Computed values

diffusion of the pair of substitutional Si and a vacancy on Ta sites along the Σ7 (21-30) twin boundary in WC-type TaN by PBEsol (remark: not checked against measurements; not relaxed in its magnetic state) -> migration barrier in the easiest direction minus the bulk's -0.09 eV, migration barrier in the easiest direction minus the bulk's, plus the segregation energy -1.59 eV
in-plane migration of the substitutional S plus Al-site vacancy pair along the Σ3 (112)[1-10] symmetric tilt boundary of RuAl with the CsCl structure by PBEsol (remark: not checked against measurements; the defect's lowest form includes an antisite, and might come apart; not relaxed in its magnetic state; a lower path may exist) -> migration barrier in the easiest direction minus the bulk's -0.58 eV, migration barrier in the easiest direction minus the bulk's, plus the segregation energy -1.11 eV